r²SCAN run on Cr1 Sb2 Ti4 (I4/mcm) finished: number of electrons in occupied 5p states per Sb atom = 3.8, occupied Sb 5p band centre relative to EF = -2.90 eV
r²SCAN shifted to the HSE06 gap run on P14 Pb1 Zn1 (Pnma) finished: static index of refraction (electronic only) = 3.12, electronic dielectric constant = 9.76, real refractive index (589 nm) = 3.59, static electronic birefringence = 0.249, 589 nm birefringence = 0.345, direct-transition absorption onset at α = 1 × 10⁴ cm⁻¹ = 2.25 eV
r²SCAN+rVV10 run on C3H7ClOSn (P21/c), Mössbauer hyperfine parameters of 119Sn finished: Sn isomer shift δ (vs. CaSnO3 or SnO2) = 3.30 mm/s, electric quadrupole splitting at the tin nucleus = 2.00 mm/s, Vzz(Sn) = -23.8 ×10²¹ V/m², (Vxx − Vyy)/Vzz at the Sn site = 0.26
r²SCAN run on Mg1 O6 Re1 Yb2 (P21/c) finished: magnitude of the spin contribution to the ytterbium magnetic moment in the presence of SOC = 0.53 μB, magnitude of the spin contribution to the rhenium magnetic moment in the presence of SOC = 1.06 μB, net spin magnetic moment including spin–orbit interaction = 1.15 μB per formula unit
r²SCAN run on Ga2 Pt9 Sc1 (P4/mmm) finished: real part of the dielectric function at 633 nm = 15, imaginary part of the relative permittivity at 633 nm = 27
HSE06 run on Pd3 Te4 (R-3m) finished: calculated energy gap = 0.0 eV; vs lab value: Pd1.5Te2 (alloy): band gap 0 eV (a metal, no gap)
r²SCAN run on Au1 Be1 (P213) finished: shear modulus = 49.0 GPa, Young's modulus (Y) = 134 GPa, Poisson's ratio ν = 0.36, D_calc = 13.3 g cm⁻³, incompressibility K = 160 GPa, universal anisotropy factor AU = 0.00
r²SCAN run on Au1 Ti1 Zn4 (P6/mmm) finished: density of states at the Fermi energy = 0.42 per eV per atom